{"formula": "Al0.5625In0.4375P–Al0.75In0.25P heterointerface, strained to In0.25Ga0.75As (001)", "xc": "HSE06+SOC", "conduction band offset of Al0.75In0.25P with respect to Al0.5625In0.4375P [eV]": -0.134, "valence band offset of Al0.5625In0.4375P with respect to Al0.75In0.25P [eV]": 0.00189, "theoretical band gap E_g of Al0.5625In0.4375P [eV]": 1.97, "theoretical band gap E_g of Al0.75In0.25P [eV]": 1.84}
{"formula": "Y3Si5/In2AsP (110)", "xc": "r2SCAN", "interfacial energy σ [J m-2]": -0.171}
{"formula": "Be/Si (001)", "xc": "r2SCAN", "interfacial energy σ [J m-2]": 1.56}
{"formula": "P21/m HfTe3 (001)/P4/nmm WO3 (001)", "xc": "r²SCAN+rVV10", "minimum interfacial distance [angstrom]": 3.12, "interfacial dipole shift [eV]": -1.90}
{"formula": "rock-salt gadolinium(III) nitride", "xc": "r²SCAN+rVV10", "net magnetic moment μ [μB/atom]": 3.50, "measured": "saturation moment per atom = 3.3 μB (0 K)"}
{"formula": "Sn/InGaAs2 (001)", "xc": "r²SCAN with HSE06 band edges", "remark": "this method failed a lab check: a barrier's change between two contacts on one III–V crystal; this method failed a lab check: a barrier's change between two nitrides or other such compounds on Si or Ge", "electron injection barrier [eV]": 0.00956, "hole injection barrier [eV]": 0.509}
{"formula": "F-43m ZnSe (110)/R-3m CdCN2 (01-12) heterostructure, lattice match 2", "xc": "r²SCAN+rVV10 with HSE06 band edges", "valence band offset of ZnSe with respect to CdCN2 [eV]": -0.0904, "conduction band offset of ZnSe with respect to CdCN2 [eV]": -1.35}
{"formula": "tetragonal strontium titanium trioxide", "xc": "PBEsol", "net magnetic moment μ [μB/atom]": 0.00}